Calculated properties

According to r2SCAN, TiIrSi [Pnma] has a lowest plasmon energy ħω_pl of 21.02 eV and an energy width ΔE of the hyperbolic window of 0.00 eV.

At the r2SCAN+SOC level, KCo2S2 [I4/mmm] shows a magnetocrystalline anisotropy coefficient of -0.83 MJ/m³ and an E_MCA of -0.24 meV per magnetic atom.

According to r2SCAN+rVV10, K2PbHgI4 [C2/m] has an electric field gradient Vzz at Hg of -7.83 ×10²¹ V/m², a ηQ(Hg) of 0.46, a Hg quadrupolar coupling constant CQ (absolute value) of 73.3 MHz and a highest ν_NQR(Hg) of 37.9 MHz.

At the r2SCAN level, Sm3GaC [Pm-3m] shows an E_f of -0.45 eV per atom.

At the r2SCAN+rVV10 level, Pd3S(001)/Sb2TeSe2(0001) (remark: this method failed a lab check: work of separation) shows an ideal work of separation of 1.18 J m⁻².

At the r2SCAN+SOC level, n-type carriers in alpha-TiNI (remark: The undoped crystal's own electrons and holes change the coefficient by 10 μV/K or more up to 10¹⁹ per cm³ at 300 K, up to 10²⁰ at 600 K and up to 10²⁰ at 900 K, and the second set's often at heavier doping and lower temperature too. Those values, of which some even have their sign reversed, hang on the gap, and on giving electrons and holes the same relaxation time. r2SCAN usually makes a gap too narrow. HSE06 gives these bands a gap of 0.47 eV) shows a (PF/τ)_max (600 K, abs(S) ≥ 100 μV/K) of 7.0 ×10¹⁰ W/(m K² s).

According to r2SCAN+rVV10, HgGa2TeS3 [P1] has an electric field gradient Vzz at Hg of -11.5 ×10²¹ V/m², a ηQ(Hg) of 0.57, a Hg quadrupolar coupling constant CQ (absolute value) of 108 MHz and a highest ν_NQR(Hg) of 56.8 MHz.

According to r2SCAN, Sc6FeIr5 [Immm] has a distance to the convex hull of 30 meV/atom, an E_coh of 6.31 eV per atom, a density of states at the Fermi level of 0.21 per eV per atom, an unrenormalized Sommerfeld coefficient γ0 of 5.9 mJ/(mol K²), a density of 10.73 g/cm3 and a formation energy E_f calculated with spin–orbit coupling (SOC) of -0.923 eV per atom.

According to r2SCAN+U, quadruple perovskite PrCu3Fe4O12 (T = 600 K) has a lattice heat conductivity of 5.7 W/(m·K), a lattice thermal conductivity of a polycrystal with 100 nm grains of 3.9 W/(m·K), a phonon thermal diffusivity of 1.5 mm²/s and a percentage of lattice thermal conductivity from wave-like tunnelling of 12.

According to r2SCAN, wurtzite-stannite Cu2MgSiSe4 has a h⁺ polaron eff. mass of 0.88 m_e.

At the HSE06 level, Y3AlTiS7 [P63] shows a calculated minimum direct energy gap of 1.13 eV.

At the r2SCAN level, Ba2NiZn2 [R-3m] shows a density of states at the Fermi level of 0.69 per eV per atom and an unrenormalized Sommerfeld coefficient γ0 of 8.05 mJ/(mol K²).

At the r2SCAN level, the 193Ir Mössbauer parameters of Zr3IrPdAuZn3 [P-6] shows a quadrupole splitting ΔEQ of Ir of 6.13 mm/s, an electric field gradient Vzz at Ir of 39.8 ×10²¹ V/m² and a ηQ(Ir) of 0.00.

According to r2SCAN+SOC, TiFe2Pt [P4/mmm] has a magnetocrystalline anisotropy coefficient of -2.64 MJ/m³.

According to r2SCAN, Pt8Cu2Au [C2/m] has an electric field gradient Vzz at Au of -2.59 ×10²¹ V/m² and a ηQ(Au) of 0.10.

According to r2SCAN+SOC, RbCr(C2O4)2·2H2O [C2/m] has a magnetocrystalline anisotropy coefficient of 0.051 MJ/m³ and an E_MCA of 0.077 meV per magnetic atom.

According to r2SCAN, Ca2CoIrN2 [Pmmm] has an electric field gradient Vzz at Co of -1.28 ×10²¹ V/m² and a ηQ(Co) of 0.77.

At the r2SCAN+SOC level, electrons in Y2ZrO5 [Pnma] shows a Seebeck coefficient S at T = 300 K and doping concentration 1e+21 cm⁻³ of -25 μV/K.

According to r2SCAN, pyrochlore Ca2Ir2O7 has an optical absorption per unit volume of a small spherical particle in water between 400 and 700 nm of 14 μm²/μm³ and an optical absorption per unit volume of a small spherical particle in water between 700 and 1350 nm of 31 μm²/μm³.

According to HSE06+SOC, Bi2O2S [Pnnm] has an a-axis Seebeck coefficient αa (undoped, T = 600 K) of -721 μV/K, a Sb (undoped, 600 K) of -1054 μV/K and an undoped c-axis Seebeck coefficient at 600 K of -385 μV/K.

According to HSE06, an Y(i) center in tetragonal YPO4 has a (1-/3-) thermodynamic transition level below the conduction band edge of 1.71 eV.

According to r2SCAN with HSE06 band edges, W on Ta's site in wolframite InTaO4 [P2/c] has a PL FWHM (300 K, hole capture, initial charge 0) of 0.66 eV.

At the r2SCAN+rVV10 level, AgReCl6 [C2/m] shows a calculated E_gap of 0.12 eV.

According to r2SCAN+rVV10, Cr(O2)F2 [C2/m] has a hole DOS mass mdh of 5.6 m_e, a VB effective density of states at 300 K of 3.3e+20 cm^-3 and an energy offset ΔE to the next same-spin valence band of 0.39 eV.

At the r2SCAN+SOC level, TaFeGe [Pnma] shows an orbital magnetic moment of tantalum with spins along the b axis of -0.013 Bohr magnetons and an orbital contribution to the Ta magnetic moment with spins oriented along the a axis of 0.001 Bohr magnetons.

According to G0W0@PBE, Cs2AgSbCl6 double perovskite [Fm-3m] (on the r2SCAN+rVV10 structure) has a calculated E_gap of 2.74 eV.

At the HSE06 level, ZnSnAs2(100) with a cubic CuI(100) overlayer, lattice match 3 (remark: not checked against measurements) shows a hole barrier from CuI into ZnSnAs2 of 0.29 eV.

According to r2SCAN+rVV10 shifted to the HSE06 gap, CsVSe2S [P-1] has a n(589 nm) at 31° from c of 2.71, a principal refractive index at 589 nm (5° from b) of 3.43 and a refractive index at 589 nm nearly normal to the bc plane of 3.63.

At the r2SCAN level, ZnTiNb2O8 [P2] shows an rms vibrational amplitude of zinc along a single axis at T = 0 K of 0.045 angstrom, an rms vibrational amplitude of titanium along a single axis at T = 0 K of 0.041 angstrom, an rms vibrational amplitude of niobium along a single axis at T = 0 K of 0.034 angstrom and an rms vibrational amplitude of oxygen along a single axis at T = 0 K of 0.055 angstrom.

According to r2SCAN, the 151Eu Mössbauer parameters of CsEu2F7 [C2/m] has a chemical isomer shift of europium with respect to EuF3 of 2.1 mm/s.

At the HSE06 with a spin-orbit shift level, the Bi2Te3/BiTeCl vdW heterojunction (remark: unreliable, as it has next to no gap) shows a calculated band gap of BiTeCl of 1.337 eV and a calculated band gap of Bi2Te3 of 0.439 eV.

At the r2SCAN+rVV10 level, GdNpSe4 [Imm2] shows an electric field gradient Vzz at Gd of -2.32 ×10²¹ V/m², a ηQ(Gd) of 0.26, a Gd quadrupolar coupling constant CQ (absolute value) of 71.2 MHz and a highest ν_NQR(Gd) of 36.0 MHz.